Simulation summary

Pt4Ni3Sn (space group #139) / AM05 / net spin moment: 0.2 μB/atom
MgMnPd6 (space group I4mm), (100) surface, 7.8 Å film / HSE06 hybrid DFT / net spin moment: 0.7 μB/atom
La2Ir, film with its surfaces parallel to the (10-10) planes, about 11 Å thick, with Ce for the outermost La / DFT-LDA / net spin moment: 0.2 μB/atom
L10 FeNi (space group P4/mmm), (110) surface, 10.5 Å film / vdW-DF / net spin moment: 1.7 μB/atom
USbS (space group #129) / DFT (PBEsol) / net spin moment: 0.8 μB/atom
Ti2Cr2C3 (space group #12), (001) surface, 14.4 Å film / r2SCAN meta-GGA (remark: doubtful: the cells may be in different spin or electronic states, so their differences needn't come from the stated change) / net spin moment: 0.2 μB/atom
TbNi2P2 (space group #139), (100) surface, 7.7 Å film / DFT (PBEsol) / net spin moment: 1.2 μB/atom
chromium antimony trisulfide (CrSbS3) (space group #62), (001) surface, 6.3 Å film / DFT-LDA / net spin moment: 0.6 μB/atom
FeCuPd8Pt (space group #8) / LDA+SOC / net spin moment: 0.4 μB/atom
Pt3Ir2Co (space group #65) / N12 / net spin moment: 0.4 μB/atom
Rh3Ni (space group I4/mmm), (100) surface, 5.6 Å film / DFT (PBEsol) (remark: doubtful) / net spin moment: 0.1 μB/atom
Fe4Ni (space group #166), (0001) surface, 10.0 Å film / r2SCAN meta-GGA / net spin moment: 2.5 μB/atom
melilite-type Ba2CuGe2O7, (100) surface, 4.2 Å film / DFT (PBEsol) / net spin moment: 0.1 μB/atom
CoAs2O6 (space group P-31m), (10-11) surface, 6.1 Å film / HSE06 hybrid DFT (remark: not the ground state) / net spin moment: 0.3 μB/atom
Ir2Ni8Zn (space group C2/m), (001) surface, 10.9 Å film / BEEF-vdW / net spin moment: 0.5 μB/atom
TiHg, film with its surfaces parallel to the (101) planes, about 14 Å thick / DFT (PBEsol) (remark: doubtful) / net spin moment: 0.2 μB/atom
Cr2Ag2SbS6 (space group #12) / DFT (PBEsol) / net spin moment: 0.5 μB/atom
GdPt2Ge2 (space group #129) / r2SCAN meta-GGA / net spin moment: 1.5 μB/atom
MnCo3 (space group #139), (100) surface, 8.6 Å film / HSEsol / net spin moment: 2.4 μB/atom
TaMnFeSn (space group #216), (110) surface, 8.6 Å film / DFT (PBEsol) / net spin moment: 0.5 μB/atom
NpOSe (space group #129), (100) surface, 3.8 Å film / PBEsol+U / net spin moment: 1.0 μB/atom
CrMn2Si (space group Fm-3m), (110) surface, 9.8 Å film / DFT (PBEsol) (remark: doubtful) / net spin moment: 0.2 μB/atom
VRu3Si2 (space group #123), (110) surface, 6.2 Å film / DFT (PBEsol) / net spin moment: 0.0 μB/atom
PtNi2Cu3 (space group Cm), (010) surface, 7.8 Å film / BEEF-vdW / net spin moment: 0.2 μB/atom